Computed values

Crystal, Case, Functional, Interatomic distance between bonded Mo and O atoms [Å], Minimum bond distance r_min(Mo–Mo) [Å], Longest Mo-Mo bond distance [Å], Mo–N bond length to the adsorbate [Å]
"Mo(110), with half a layer of O in threefold hollows (2×1)", "surface Mo atom (bonded to O and 10 Mo, and to N of the adsorbate; 1.0 Å below the adsorbate-free surface's top heavy atom) beside intact adsorbed BuNH2, coverage 0.89 per nm²", r2SCAN+rVV10, 2.11, 2.60, 3.28, 2.34